First-principles data

Compound  Symmetry  Functional  Incompressibility [GPa]
Pd2GeSb  P21/m  r2SCAN  113
Ni₇PdGa₁₆S₃₂  C2/m  r²SCAN+rVV10  46
ScRe3N6  P6322  r2SCAN  221
MgZn₂BeTe₄  Pc  r2SCAN  48